* dehydrated amorphous SiO₂ surface exposing strained silicon atoms and bearing 1.4 free OH groups per square nanometer, C atom (bonded to 2 H, C and S) of intact adsorbed EtSH, surface concentration Γ = 0.69 nm⁻²: PBEsol ΔSCF on r2SCAN+rVV10 geometries (remark: not checked against measurements; one small patch, and a learned potential made the glass; the surface is metastable, as it has a lower form; at best metastable, as a reacted form is lower) core-level C 1s binding-energy shift (relative to C bonded to 2 H, C and S in gaseous EtSH) 0.70 eV